TiVGe (P4/nmm), (001) surface, 21.0 Å film by r²SCAN+D3(BJ) → γ_surf 2.41 J m⁻²
tetragonal Hf5Ru4Co (101) (P4/mmm), t_film = 9.4 Å by PET-OMat-S (machine-learned potential) → γ_surf 2.43 J m⁻²
monoclinic MgAu3Zn4 (010) (C2/m), t_film = 7.3 Å by DFT-r2SCAN → γ_surf 1.10 J m⁻²
tetragonal CaScPt2Al (100) (I-4m2), t_film = 12.5 Å by PET-MAD-S 1.6 (machine-learned potential) → γ_surf 1.24 J m⁻²
monoclinic Ba2ThCu2Se5 (010) (C2/m), t_film = 6.3 Å by SevenNet-0 (machine-learned potential) → γ_surf 0.56 J m⁻²
WMo2Cr (P4/mmm), (110) surface, 6.5 Å film by SevenNet-0 (machine-learned potential) → γ_surf 3.10 J m⁻²
hexagonal Hf3ZrIn3 (0001) (P63/m), t_film = 12.5 Å by MACE-MPA-0 (machine-learned potential) → γ_surf 1.09 J m⁻²
LaPdSn2 (Cmcm), (001) surface, 4.6 Å film by PET-OMAD-S (machine-learned potential) → γ_surf 0.80 J m⁻²
Mo2Ru3Ni (P-6m2), (11-20) surface, 4.1 Å film by MACE-MPA-0 (machine-learned potential) → γ_surf 2.55 J m⁻²
MgZn2O3 (P-3m1), (11-20) surface, 4.5 Å film by OFR2 (remark: doubtful: it includes the strain energy of another functional's geometry) → γ_surf 2.01 J m⁻²
VCo2Ga3 (P4/mmm), (110) surface, 7.9 Å film by DFT-HSE06 (remark: doubtful: it includes the strain energy of another functional's geometry) → γ_surf 1.79 J m⁻²
hexagonal Ti2Co3Ge (10-10) (P63/mmc), t_film = 12.5 Å by DFT-HSE06 (remark: doubtful: it includes the strain energy of another functional's geometry) → γ_surf 2.69 J m⁻²
tetragonal MgLaSn (001) (I4/mmm), t_film = 8.2 Å by HISS (remark: doubtful: it includes the strain energy of another functional's geometry) → γ_surf 0.60 J m⁻²
perovskite CaPbO3 (001), t_film = 5.7 Å by DFT-r2SCAN → γ_surf 1.03 J m⁻²
rhombohedral Fe2Ni5 (11-20) (R-3m), t_film = 3.7 Å by MACE-MPA-0 (machine-learned potential) → γ_surf 2.26 J m⁻²
AuCu3-type Pu3Ga (311), t_film = 8.0 Å by DFT-r2SCAN (remark: not the ground state) → γ_surf 1.27 J m⁻²
orthorhombic ZrIrCu (100) (Cmcm), t_film = 8.4 Å by DFT-r2SCAN → γ_surf 2.13 J m⁻²
trigonal Y2ZrN3 (10-10) (P-3m1), t_film = 5.8 Å by r²SCAN+SOC (remark: doubtful: it includes the strain energy of another functional's geometry) → γ_surf 2.30 J m⁻²
Sc5Rh6Ga (Immm), (001) surface, 20.0 Å film by r²SCAN+SOC (remark: doubtful: it includes the strain energy of another functional's geometry) → γ_surf 1.88 J m⁻²
rhombohedral Mg4Au3In (10-10) (R-3m), t_film = 6.8 Å by PET-OMat-S (machine-learned potential) (remark: doubtful: the cells may differ in a second way, such as a distortion that only some of them made, so their differences needn't come from the stated change) → γ_surf 0.75 J m⁻²
monoclinic Mn2Zn5 (110) (C2/c), t_film = 8.6 Å by PET-OMat-S (machine-learned potential) (remark: not the ground state) → γ_surf 1.13 J m⁻²
monoclinic Nb2Mo2CN3 (110) (P2/m), t_film = 5.1 Å by DFT-r2SCAN → γ_surf 2.38 J m⁻²
hexagonal Y3NiCu2Al3 (10-10) (P-62m), t_film = 6.0 Å by DFT (LDA) (remark: doubtful: it includes the strain energy of another functional's geometry) → γ_surf 1.76 J m⁻²
hexagonal MgCuP (11-20) (P63mc), t_film = 11.8 Å by PET-MAD-S 1.6+D3(BJ) (machine-learned potential) (remark: doubtful: the cells may differ in a second way, such as a distortion that only some of them made, so their differences needn't come from the stated change) → γ_surf 1.30 J m⁻²
trigonal RbK2I3 (10-10) (P-3m1), t_film = 13.1 Å by PET-MAD-S 1.6 (machine-learned potential) → γ_surf 0.31 J m⁻²
hexagonal Nb4AlSiC2 (11-20) (P-6m2), t_film = 4.7 Å by MACE-MPA-0 (machine-learned potential) → γ_surf 2.32 J m⁻²
orthorhombic Ag2SnTe3 (010) (Fdd2), t_film = 20.3 Å by PBEsol+D3(BJ) (remark: doubtful: it includes the strain energy of another functional's geometry) → γ_surf 0.54 J m⁻²
tetragonal Mg2ScZn (110) (P4mm), t_film = 17.8 Å by DFT-HSE06 (remark: doubtful: it includes the strain energy of another functional's geometry) → γ_surf 0.92 J m⁻²
CaNi2In2 (C2/m), (001) surface, 9.7 Å film by r²SCAN+rVV10 → γ_surf 1.32 J m⁻²
rhombohedral In2Al2BAs5 (11-20) (R3m), t_film = 8.0 Å by HISS (remark: doubtful: it includes the strain energy of another functional's geometry) → γ_surf 0.48 J m⁻²
cubic PtCuAl (110) (F-43m), t_film = 4.1 Å by optB88-vdW (remark: doubtful: it includes the strain energy of another functional's geometry) → γ_surf 1.35 J m⁻²
orthorhombic NiAgIn2 (010) (Imm2), t_film = 10.8 Å by DFT-r2SCAN (remark: doubtful: the cell's symmetry or starting geometry may have kept it from a lower structure) → γ_surf 1.02 J m⁻²